| Formula | Symmetry | System | Functional | Result |
|---|---|---|---|---|
| orthorhombic NbSn5 | Pmma | Ta at the Nb position, site fraction 1/4 | DFT-PBEsol | average DOS within approximately ±0.4 eV of the Fermi level 0.481 states/eV per atom |
| BaEuTi2O5 | I4mm | - | HSEsol | average DOS within approximately ±0.4 eV of the Fermi level 0.198 states/eV per atom; spin polarization near the Fermi level 30.60 %; largest atomic spin magnetic moment 6.883 μB |
| orthorhombic La2HfZrPt2(001) slab | Ibam | film 9.3 angstroms in thickness | hybrid DFT (HSE06) | WF 2.99 eV |
| Sn5Ge3O8 | Pmm2 | sheet, 1 layer | TM | calculated direct band gap 1.370 eV |
| ZrS2 | R-3m | - | HSE06+D3 | mean atomic volume 23.7 Å³ per atom |
| CeGa2 | P6/mmm | - | DFT (r2SCAN) | mean atomic volume 22.6 Å³ per atom |
| tetragonal ZrRuPdGa | I-4m2 | - | DFT-PBEsol | Debye temperature from elastic constants 345.2 K |
| monoclinic W3MoGe2Si6 | C2/m | Al at the Ge position, 16.7% Al doping | revTPSS | average DOS within approximately ±0.4 eV of the Fermi level 0.184 states/eV per atom |
| tetragonal ZrInTe | I4/mmm | - | MACE-MPA-0 (machine-learned potential) | minimum optical phonon frequency ω_min at the Γ point (imaginary modes negative) 66.60 cm-1 |
| spinel ZnGa2O4 | Fd-3m | As at the O position, site fraction 1/16 | DFT (r2SCAN) | substitution energy E_sub 7.37 eV |
| MnHgSe2 | R-3m | (11-20) surface, 10.0 Å film | PBEsol+DMFT | highest long-lived on-site d-electron moment in the paramagnetic (PM) phase 3.596 μB; highest instantaneous on-site magnetic moment of the d electrons 3.768 μB |
| monoclinic W3MoS5Te3 | Pm | neutral native S interstitial, 24-atom supercell | DFT (r2SCAN) | calculated occupied-unoccupied gap 0.152 eV |
| rhombohedral CsRb3Sc4S8 | R3m | - | DFT-PBEsol | Debye temperature from elastic constants 329.2 K |
| NaScGe2O6 pyroxene(001) slab | - | film 8.0 angstroms in thickness | MACE-MPA-0 (machine-learned potential) | surface formation energy 1.13 J/m2 |
| C14 YRu2(10-10) slab | - | film 4.5 angstroms in thickness | MS1 | average DOS within approximately ±0.2 eV of the Fermi level 1.214 states/eV per atom |
| TaNb9C5 | P3m1 | B substituting for C (site 2 of 5), 6.67% B | DFT (r2SCAN) | average DOS within approximately ±0.4 eV of the Fermi level 0.432 states/eV per atom |